Computed values

Formula & Case & Theory & Remark & Result \\
\hline
elementary step CH$_3$NH* → CH$_3$* + NH* over Al/Cu-terminated η2-CuAl(001) with lattice axes ordered b < c < a & - & r2SCAN+rVV10//rev-vdW-DF2 & not checked against measurements & reaction energy with each species adsorbed separately 0.05 eV \\
amorphous In-Ga-Zn-O (In:Ga:Zn = 10:1:1) & 6 Zn atoms, sample 7, generated by quenching, no defect introduced & r2SCAN with semicore states & such values missed their lab check; a learned potential made the glass & average magnitude of the ⁶⁷Zn quadrupole coupling constant C_Q over all Zn atoms 28.2 MHz \\